Calculated properties

| formula | symmetry | system | theory | remark | result |
|---|---|---|---|---|---|
| cubic AgIn2 | Fm-3m | - | r2SCAN+SOC | doubtful | density of states within about 0.4 eV of the Fermi level 0.330 states/eV per atom |
| rhombohedral Zr2Ti4NbN7 | R-3m | tin substituting for titanium (Sn_Ti) (site 2 of 2), 25% Sn | PBEsol | - | density of states within about 0.4 eV of the Fermi level 0.325 states/eV per atom |
| Ti2CoCu | P4mm | neutral Ti vacancy (site 3 of 6), 48-atom cell | PBEsol | - | density of states within about 0.4 eV of the Fermi level 1.011 states/eV per atom; spin polarisation near the Fermi level -3.94 %; net spin moment of the cell 3.266 μB; largest spin moment on one atom 0.673 μB |
| cubic ZrNiCuZn | F-43m | platinum substituting for nickel (Pt_Ni), 1 in 8 | r2SCAN+rVV10 | - | density of states within about 0.4 eV of the Fermi level 0.634 states/eV per atom |
| trigonal HfNbCN | P3m1 | molybdenum substituting for hafnium (Mo_Hf) (next to 6 N), 25% Mo | r2SCAN | - | density of states within about 0.4 eV of the Fermi level 0.385 states/eV per atom |
| tetragonal Ag2ZnAlTe4 | I-4 | indium substituting for aluminum (In_Al), 1 in 4 | WC | - | density of states within about 0.4 eV of the Fermi level 0.516 states/eV per atom |
| orthorhombic W4NiIr5Co6 | Cmc21 | far pair | r2SCAN | - | density of states within about 0.4 eV of the Fermi level 0.549 states/eV per atom; spin polarisation near the Fermi level 9.51 %; net spin moment of the cell 12.67 μB; largest spin moment on one atom 1.467 μB; interaction energy of the pair (negative for attraction) -0.061 eV |
| cubic Sc2FePt | Fm-3m | - | HSE12s | - | density of states within about 0.4 eV of the Fermi level 0.188 states/eV per atom |
| tetragonal PtNi3Al4 | I4/mmm | neutral aluminum antisite on the platinum site (Al_Pt), 32-atom cell | PBEsol | - | density of states within about 0.4 eV of the Fermi level 0.386 states/eV per atom |
| orthorhombic Y6PdCu5 | Cmmm | - | HISS | - | density of states within about 0.4 eV of the Fermi level 0.524 states/eV per atom |
| tetragonal La2Zn4Ga3Sn | P-4m2 | - | HSE06 | - | density of states within about 0.4 eV of the Fermi level 0.227 states/eV per atom |
| BaScIrO6 | P312 | neutral O vacancy, 27-atom cell | r2SCAN | - | density of states within about 0.4 eV of the Fermi level 0.231 states/eV per atom; spin polarisation near the Fermi level 29.98 %; net spin moment of the cell 7.979 μB; largest spin moment on one atom 1.350 μB |